## surface reaction RhCl(CO)2(ads) → RhCl(CO)(ads) + CO(ads) on CH3-covered Rh(211) (7.5 CH3 per nm²), supercell area of 1.07 nm²
RPBE//rev-vdW-DF2 results
remark: the layer rearranges into a higher form than its reference, and a lower one may exist
E_a,app (from the gas-phase reactant): 1.47 eV
transition-state energy relative to that on the clean surface, both referenced to the gas phase: 4.09 eV

## the reaction HCHO* → HCO* + H* on Ir(111) precovered with 2.5 Me-amd per nm², 1.61 nm² cell, Me-amd: N,N'-dimethylacetamidinate
rev-vdW-DF2 results
remark: this method missed its lab check on clean surfaces' barriers; any barrier to entering the layer is left out
E_a,app (from the gas-phase reactant): -0.99 eV

## CH3OH* dissociation into CH2OH* + H* on the Mo(110) surface at an acac coverage of 2.3 nm⁻², 1.75 nm² cell, acac: acetylacetonate
RPBE//rev-vdW-DF2 results
remark: the layer has a lower arrangement that the search missed; the barrier may be too high, as the path starts above the reactants' lowest state; any barrier to entering the layer is left out
E_a,app (from the gas-phase reactant): 1.29 eV

## elementary step O2* → 2O* on Ru(0001) in the presence of 2.9 PF3* per nm², supercell area of 1.02 nm²
rev-vdW-DF2 results
remark: this method missed its lab check on clean surfaces' barriers; any barrier to entering the layer is left out; the saddle is mainly another motion than the bond's breaking
E_a,app (from the gas-phase reactant): -2.02 eV

## elementary step Si2H6* → SiH3SiH2* + H* on NiSi(111) (Ni/Si termination, Cl precoverage 6.9 nm⁻²), supercell area of 1.16 nm²
RPBE//rev-vdW-DF2 results
remark: the surface itself rearranges; any barrier to entering the layer is left out
E_a,app (from the gas-phase reactant): 0.88 eV

## reaction Cu(hfac)(vtms)* → Cu(hfac)* + vtms* on Al-terminated θ-CuAl2(001) precovered with 1.6 hfac per nm², 1.83 nm² cell, hfac: hexafluoroacetylacetonate, vtms: vinyltrimethylsilane, SiC5H12
RPBE//rev-vdW-DF2 results
remark: the surface itself rearranges; the layer rearranges into a higher form than its reference, and a lower one may exist; further bonds break past the saddle
E_a,app (from the gas-phase reactant): 1.16 eV

## surface reaction SiH3N(CH3)2* → N(CH3)2* + SiH3* over Si-terminated C54-phase TiSi2(111) pre-covered by 4.4 adsorbed CH3CH(CH3)O per square nanometre, supercell area of 1.36 nm²
optB88-vdW//rev-vdW-DF2 results
remark: the same calculation in rev-vdW-DF2 missed its lab check on clean surfaces' barriers; the layer has a lower arrangement that the search missed; the surface itself rearranges; counts from the reactant's rearranged layer; the top may be too high, as its layer is in a higher form than the reactant's; the search may have missed a lower arrangement of the layer
E_a,app (from the gas-phase reactant): 2.60 eV

## the reaction SiH2Cl2* → SiH2Cl* + Cl* on Ru/Si-terminated CsCl-type RuSi(110) precovered with 16.5 Ru per nm², 0.97 nm² cell
optB88-vdW//rev-vdW-DF2 results
remark: the same calculation in rev-vdW-DF2 missed its lab check on clean surfaces' barriers; the surface itself rearranges; the program warned about an electronic state; a lower path, on which other bonds change too, may exist; the path may rise further; only an estimate, as no saddle converged
E_a,app (from the gas-phase reactant): -0.32 eV